When the 13 non-hydroxyl O atoms (those within 4 Å of the defect) at interstitial H (charge +1; as a hydroxyl; nearest metals Zn at 2.4 Å, Zn at 2.6 Å, Zn at 3.1 Å, Ga at 3.1 Å and Zn at 3.1 Å) in amorphous GaZnO_x (Ga/Zn = 1/5) is calculated with r²SCAN (remark: not checked against measurements; a learned potential made the glass; without the cell's charged background, about 0.2 eV higher per unit of positive charge), the mean O 1s binding energy shift in the initial-state approximation, relative to the same atoms without the defect is 0.08 eV. We ran r²SCAN+rVV10 on a rearranged form of bare C54-TiSi2(001), after adsorbing 11.5 N per nm² (1.57 nm² cell) (remark: a rebuilt layer, which a real surface needn't reach) and found that its pre-modification mean Bader charge of surface Si that becomes bonded to 1 added N is -0.64 e, its mean net atomic charge (Bader) after modification, surface Si with 1 added N neighbors is 0.38 e, its mean length of the intact back bonds to Si, Ti before the modification (surface Si bonded to 1 N of the added atoms) is 2.634 Å and its mean length of the intact back bonds to Si, Ti after the modification (surface Si bonded to 1 N of the added atoms) is 2.653 Å. When the band of the antisymmetric Si-C stretch of CH3 bonded to Si (mixed with the rock of CH3 bonded to Si; 2 modes per cell) at the reacting site after the step SiHMe3 → SiMe3* + H* on clean (111) surface of iridium (simulation cell of 1.0 nm²) is calculated with r²SCAN+rVV10 (remark: the product may have lower forms), the mean internuclear distance r of the bonds taking part in the stretch is 1.881 Å, the Cartesian force constant of the bonded pair projected onto the bond axis is 13.5 eV/Å² and the portion of the band attributable to the stated motion is 52 %. We ran r²SCAN-D4//ωB97X-D3(BJ) on the homogeneous gas-phase protolytic reaction between SiBr4 and PH3 producing PH2SiBr3 and HBr and found that its ΔH_rxn at 298 K is 52.2 kJ mol⁻¹. We ran HSE06-D3(BJ)//r²SCAN+rVV10 on the reaction O-H* + O-TaCl4* → (O)2TaCl3* + HCl (later ligand exchange; following O-H* + TaCl5 → O-TaCl4* + HCl; the grafted Ta is bonded to one O and one OH of the surface) on a-InGaZnO4 at a surface coverage of 6.9 OH/nm² (simulation cell of area 1.16 nm²) (remark: not checked against measurements; one patch of a glass that a learned potential made) and found that its reaction energy ΔE with the products at infinite separation is 0.88 eV, its E_adsorbed products − E_reactants, before desorption is 0.63 eV and its energy required to desorb the gaseous product is 0.25 eV. When an ordered monolayer of the amine C10H6F17N (R-NH2 → RNH2*, R = 1H,1H,2H,2H-perfluorodecyl) on (0001) face of bare titanium is calculated with optB88-vdW on rev-vdW-DF2 geometries (remark: not checked against measurements; r2SCAN+rVV10's magnetism here may be an artefact; a small difference, which magnifies errors; at one density or more, without spin, though the layer may be magnetic), the incremental reaction energy per added molecule (2.25 → 2.69 nm⁻², negative if exothermic) is -2.9 eV and the incremental reaction energy per added molecule (2.69 → 3.37 nm⁻², negative if exothermic) is -2.1 eV. We ran DD-r²SCAN on carbon-site sulfur adjacent to a nitrogen interstitial defect in 4H-silicon carbide (space group P6_3mc) (energetically preferred configuration in each charge state) (remark: not checked against measurements) and found that its lowest principal value of the defect elastic dipole, q = -1, Fermi energy at the valence-band maximum (expansion positive) is 26.3 eV, its median eigenvalue of P_ij for q = -1 and E_F = E_v (positive = lattice expansion) is 28.2 eV and its highest elastic dipole principal value for the defect with charge -1, Fermi level at the top of the valence band (expansion positive) is 37.4 eV. When interstitial Ru in amorphous GeO2 (q = +1, mean over supercells) is calculated with HSE06 on r²SCAN geometries (remark: not checked against measurements; a learned potential made the glass; an electronic state is unsure), the diffusion barrier for 10 Å of travel starting at the global-minimum site is 2.16 eV. We ran r²SCAN on indium-site silicon adjacent to a vacant phosphorus site in InP (indium phosphide) (charge +1, Cs symmetry, local vibrational mode: the highest of 5) and found that its isotopic shift Δν in the harmonic approximation (³⁰Si relative to ²⁸Si at the Si atom of the defect) is -8.0 cm-1. We ran r²SCAN on germanium on a lattice site adjacent to nitrogen on a lattice site in cubic C (carbon) (space group Fd-3m) (charge 0, Cs symmetry, atom: the defect's N, with 2 C and 1 Ge as neighbours) and found that its highest local vibrational mode (LVM) frequency with only this atom allowed to move is 1062 cm-1, its middle principal Einstein frequency of the atom with the rest of the lattice held fixed is 981 cm-1 and its Einstein-oscillator wavenumber ν̃_E for one atom vibrating along its axis of smallest force constant in an otherwise rigid lattice is 691 cm-1. When the recoil ejection of TiCl from the surface of bare TiN(100) modified by 3:1 Cl-for-N replacement (2.8/nm²) (outward-normal kick to the whole TiCl group incl. shared ligands, 1 Ti-N, 3 Ti-Cl and 1 Cl-Ti bonds to the surface, Ti 0.48 Å below the highest atom, 0.71 nm² cell, 0 K) is calculated with r²SCAN, the average Bader charge on the bonded Cl neighbours prior to recoil is -0.66 e, the average Bader charge on the bonded N neighbours prior to recoil is -1.85 e and the average Bader charge on the bonded Ti neighbours prior to recoil is 1.81 e. When the Ge-Ge bond scission of the Ge model cluster GeH(OH)2-GeH3 by F⁻ in the presence of NH4⁺ in water (direct reaction with 1 M pre-associated etchant without forming an adduct, 3 extra explicit solvent waters) is calculated with r²SCAN-D4/SMD//B3LYP-D4 (remark: this method missed its lab check), the free energy of the pre-reaction complex with respect to the isolated reactants at 25 °C is 14.3 kJ mol⁻¹, the relative Gibbs free energy of TS1 (Ge-F bond making, Ge-Ge bond breaking, 25 °C, separated reactants = 0) is 112.8 kJ mol⁻¹, the G(intermediate) − G(separated reactants) at 25 °C (bond broken, new group on the center) is 102.6 kJ mol⁻¹, the Gibbs free energy change from the isolated reactants to the second transition state (hydrogen transfer) at 25 °C is 106.4 kJ mol⁻¹ and the ΔG of the product complex vs. separated reactants (25 °C) is 17.8 kJ mol⁻¹.